Simulation summary

crystal; space group; system; theory; isomer shift against InSb (Sb) [mm/s]; quadrupole coupling (Sb) [mm/s]; field gradient Vzz (Sb) [×10²¹ V/m²]; field gradient's asymmetry (Sb)
FeBi2SbO8; Cmmm, No. 65; 121Sb Mössbauer parameters; r2SCAN; 7.26; -2.39; 5.46; 0.74
Sc2Sb; I4/mmm, No. 139; 121Sb Mössbauer parameters; r2SCAN; 2.04; 0.35; -0.79; 0.00
ordered NiSb0.5As0.5; Pbcm, No. 57; 121Sb Mössbauer parameters; r2SCAN; 0.25; -4.18; 9.53; 0.29
YbLiSb; Pnma, No. 62; 121Sb Mössbauer parameters; r2SCAN; 1.90; -2.22; 5.07; 0.41